r2SCAN+rVV10//rev-vdW-DF2 gives SiCl$_3$OCH(CH$_2$N(CH$_3$)$_2$)(CH$_3$)(ad) on the (100) face of delta-phase Ni$_2$Si ending in a layer of Ni (b axis shortest, c axis longest) (remark: the same calculation in rev-vdW-DF2 missed its lab check) an adsorption energy (negative if bound) of -1.99 eV and a formation energy (against CH4(g), NH3(g), H2O(g), SiH4(g), HCl(g) and H2(g)) of -0.45 eV.
vdW-DF2 predicts that SiMe2(NMe2)2 adsorbed on Mo(110), with half a layer of O in threefold hollows (2×1) (0.89 intact molecules per nm²) (remark: not checked against measurements) has an adsorption energy (negative if bound) of -0.70 eV.
optB88-vdW//rev-vdW-DF2 predicts that the HCN adsorbate on the NiAl(110) slab with mixed Al–Ni termination and a pre-existing adlayer of 7.5 Al(CH$_3$) units per nm² (surface cell area 0.94 nm²) (remark: the same calculation in rev-vdW-DF2 missed its lab check on clean surfaces; an adsorbed state may be short-lived) has an adsorption energy (negative if bound) of -0.42 eV and a change in adsorption energy from the clean surface (positive if weaker) of 0.74 eV.
ωB97M-V//r2SCAN+rVV10 gives atomic chlorine adsorbed on the AlN(10$\bar{1}$0) surface with one OH on each topmost Al atom and one H on each topmost N atom (at an adsorbate coverage of 1.08 per square nanometre) (remark: not checked against measurements; the surface is metastable, as it has a lower form) an adsorption energy (negative if bound) of -0.52 eV and an adsorption energy (against half a free Cl2 molecule) of 0.73 eV.
ωB97M-V//r2SCAN+rVV10 gives SiHMe3 adsorbed on fluorinated β-Ga2O3(010), with 2.9 terminal F and 8.7 bridging F per nm² (0.73 intact molecules per nm²) (remark: not checked against measurements; the surface is metastable, as it has a lower form; at best metastable, as a reacted form is lower in r2SCAN+rVV10) an adsorption energy (negative if bound) of -1.11 eV.
r2SCAN+rVV10//rev-vdW-DF2 predicts that HiPr-amd adsorbed on Co(0001) (HiPr-amd: N,N'-diisopropylacetamidine) (remark: the same calculation in rev-vdW-DF2 missed its lab check) has an adsorption energy (negative if bound) of -1.58 eV and a formation energy (against CH4(g), NH3(g) and H2(g)) of 6.02 eV.
HSE06-D3//r2SCAN+rVV10 predicts that 1,3-butadiene adsorbed on α-cristobalite SiO2(101) with 4.9 single silanols per nm² (0.61 intact molecules per nm²) (remark: the same calculation in r2SCAN+rVV10 missed its lab check) has an adsorption energy (negative if bound) of -0.52 eV.
rev-vdW-DF2//r2SCAN+rVV10 gives CF2 adsorbed on hydroxylated anatase TiO2(001), with 4.7 terminal OH per nm² (coverage 0.78 per nm², intact) (remark: not checked against measurements; the gap nearly closes, so it's sensitive to the cell and method; the real surface's reconstruction is left out; a bond of the surface opens) an adsorption energy (negative if bound) of -1.47 eV.
RPA+rSE@PBEsol//r2SCAN+rVV10 predicts that MeOH adsorbed on bare α-Al2O3(0001) (0.73 intact molecules per nm²) has an adsorption energy (negative if bound) of -1.59 eV.
rev-vdW-DF2//r2SCAN+rVV10 gives atomic F adsorbed on bare rutile SnO$_2$(110) (at an adsorbate coverage of 0.78 per square nanometre) (remark: not checked against measurements; the gap nearly closes, so it's sensitive to the cell and method; depends on the slab's thickness) an adsorption energy (negative if bound) of -2.73 eV and an adsorption energy (against half a free F2 molecule) of -1.56 eV.
HSE06-D3//r2SCAN+rVV10 predicts that Cl$_2$-adsorbed hydroxylated m-ZrO$_2$ ($\bar{1}$11) surface, 4.5 bridging OH groups/nm² (0.75 intact molecules per nm²) (remark: not checked against measurements; at best metastable, as a reacted form is lower in r2SCAN+rVV10; a bond of the surface opens) has an adsorption energy (negative if bound) of -0.79 eV.
HSE06-D3//r2SCAN+rVV10 gives EtI adsorbed on 4H-SiC(0001), with one OH on each top Si atom (1.02 intact molecules per nm²) (remark: not checked against measurements; an idealized termination) an adsorption energy (negative if bound) of -0.41 eV.